| Crystal | Space group | Case | Method | Result | experimental value |
|---|---|---|---|---|---|
| Ti$_{2}$ON | No. 189 | - | r2SCAN | volume 10.4 Å3/atom | - |
| In$_{4}$CsAs$_{3}$Se$_{2}$ | No. 115 | - | G0W0 with spin-orbit coupling | computed VBM–CBM gap 1.07 eV | - |
| lautite (CuAsS) | - | - | HSE06 | computed direct gap E$_{g}$^dir 0.87 eV; computed SOC-corrected band gap 0.57 eV; D$_{calc}$ 4.80 g/cm^3; E$_{hull}$ (compound itself excluded from the hull) -33 meV per atom | CuAsS (lautite, Pna21): density = 4.9 g/cm³ |
| MgIrSi | Pnma | - | r2SCAN | formation energy from the elements -0.76 eV atom⁻¹ | - |
| AlNbCo$_{2}$ | No. 194 | - | r2SCAN | volume 13.7 Å3/atom | - |
| CaFe4Si2 | P42/mnm | - | r2SCAN | D$_{calc}$ 5.22 g/cm^3; E$_{hull}$ (compound itself excluded from the hull) 113 meV per atom; E$_{coh}$ per atom 4.49 eV atom⁻¹; density of states at the Fermi energy 0.52 per eV per atom | - |
| Ga$_{2}$BeSiN$_{4}$ | No. 121 | (102)-oriented surface | r2SCAN | specific surface energy 2.29 J m-2 | - |
| perovskite gadolinium scandate | - | - | PBEsol, at the ground state's structure | estimated E$_{C}$ − E_5d(Ce³⁺) 0.40 eV | - |
| RuIr3Sn8 | Pm-3m | (111) surface | the study of adsorption in HSE06 (starting from r2SCAN's structures) | C adsorption energy (HSE06) 3.81 eV; ΔE$_{ads}$(CH$_{3}$) at the HSE06 level 0.94 eV; HSE06 adsorption energy difference E$_{ads}$(C) − E$_{ads}$(CH$_{3}$) 2.87 eV | - |
| SrSc2Te4 | Pnma | - | HSE06 | computed direct gap E$_{g}$^dir 1.08 eV; computed SOC-corrected band gap 0.84 eV | - |
| Bi$_{4}$Ti$_{3}$O$_{12}$ (bismuth titanate) | No. 220 | - | r2SCANh | computed direct gap E$_{g}$^dir 5.07 eV; computed SOC-corrected band gap 4.37 eV; D$_{calc}$ 6.21 g/cm^3; E$_{hull}$ (compound itself excluded from the hull) 28 meV per atom | Bi4Ti3O12 (orthorhombic, Aea2): density = 7.85 g/cm³; Bi4Ti3O12 (phase not stated): band gap = 2.9 eV |
| Ti3Sn2C2 | P-3m1 | - | r2SCAN | total magnetic moment per atom 0.00 μ_B/atom | - |
| Ga$_{4}$CuLi$_{2}$ | No. 123 | (111)-oriented surface | r2SCAN | specific surface energy 0.70 J m-2 | - |
| LaRbO$_{2}$ | No. 166 | (10$\bar{1}$4)-oriented surface | r2SCAN | specific surface energy 0.47 J m-2 | - |
| Zn$_{2}$CdMgSe$_{4}$ | No. 82 | - | HSE06 | computed VBM–CBM gap 2.47 eV | - |
| Cr$_{15}$AcSr$_{15}$AtO$_{64}$ | No. 1 | - | PBEsol | volume 13.8 Å3/atom | - |